Simulation summary

Task: estimate the r2SCAN+rVV10 result for a free-standing (111) slab of monoclinic (P21/c) Hf0.5Zr0.5O2 with 3 cation layers (ordered in alternate Hf and Zr planes, lattice relaxed in the film plane, areas from the initial cut, zero adsorbate coverage) (remark: not checked against measurements).
Answer: surface energy (mean of both faces) 1.51 J/m², excess energy over the monoclinic bulk crystal (space group P21/c) 771.9 meV per cation and magnitude of the vacuum-level step across the film 0.00 eV

Q: What does PBEsol on r2SCAN+rVV10 geometries give for a polar o-phase (Pca21) ZrO2 (001) film with 2 layers of metal ions and vacuum on both sides (c as the polar axis, uptake of 2 H2O per surface plus transfer of 1 H⁺ from the positive to the negative surface, cell area 27 Å²) (remark: not checked against measurements)?
A: The surface energy (mean of both faces, relative to the crystal and free H2O at 0 K) is -0.27 J/m², the relative energy ΔE taking the bulk m-phase (P21/c) and isolated H2O at 0 K as zero is -173.4 meV per cation and the parent-crystal ΔE vs. bulk monoclinic (P21/c) is 52.3 meV per cation.

Q: What does LDA on r2SCAN+rVV10 geometries give for a freestanding HfO2 membrane with (112) faces and 8 cation layers, derived from the tetragonal P42/nmc polymorph (planes indexed using lattice constants 3.6, 3.6, 5.2 Å, after adsorption of 1 H2O on each face of the 36 Å² cell) (remark: the same calculation in r2SCAN+rVV10 missed its lab check; it may have no barrier to the lower form; only metastable)?
A: The surface energy (mean of both faces, relative to the crystal and free H2O at 0 K) is 0.76 J/m² and the average adsorption energy E_ads per H2O molecule, referenced to the clean slab (negative if favourable) is -2.628 eV.

Q: What does r2SCAN+rVV10//rev-vdW-DF2 give for the (012) facet of dinickel silicide (Ni2Si) (Pnma) (outer planes as cut: Si/Si/Ni/Ni at depths of 0.0/0.1/0.4/0.5 Å, axes: 5.0 × 3.7 × 7.0 Å) (remark: not checked against measurements)?
A: The surface energy (at mid-range chemical potentials) is 2.46 J/m².